WAs (Pnma), +1% biaxial strain in the (001) plane; HSE06; near-Fermi-level density of states (DOS, window half-width ≈ 0.2 eV): 0.292 states/eV per atom; strain energy per atom: 2.637 meV atom⁻¹; average in-plane normal stress (+ tensile, − compressive): 2.515 GPa
Ge3SSe3Te2 (P3m1), under biaxial strain of -2.4% in the (0001) plane; mBEEF; near-Fermi-level density of states (DOS, window half-width ≈ 0.2 eV): 0.502 states/eV per atom
FeHf5 (C2/m); vdW-DF-C09; near-Fermi-level density of states (DOS, window half-width ≈ 0.2 eV): 1.060 states/eV per atom
GeMn2W (P4/mmm); r²SCAN; near-Fermi-level density of states (DOS, window half-width ≈ 0.2 eV): 0.305 states/eV per atom; mean magnitude of the group velocity on the Fermi surface: 4.219 10⁵ m/s
1T-S2V; LDA; near-Fermi-level density of states (DOS, window half-width ≈ 0.2 eV): 0.652 states/eV per atom; mean magnitude of the group velocity on the Fermi surface: 3.590 10⁵ m/s; shear modulus (VRH average): 51.91 GPa; Young's modulus E in the Hill approximation: 123.9 GPa; elastic stiffness coefficient c11: 225.3 GPa; elastic stiffness coefficient c12: 42.33 GPa
Mg5Sn2 (C2/m), same cell size and shape as In5Sn2; PBEsol (remark: doubtful); near-Fermi-level density of states (DOS, window half-width ≈ 0.2 eV): 0.421 states/eV per atom
ordered Cs2.5K0.5Bi (P-6m2); WC; near-Fermi-level density of states (DOS, window half-width ≈ 0.2 eV): 0.405 states/eV per atom
GaNV6 (R-3); r²SCAN; near-Fermi-level density of states (DOS, window half-width ≈ 0.2 eV): 0.913 states/eV per atom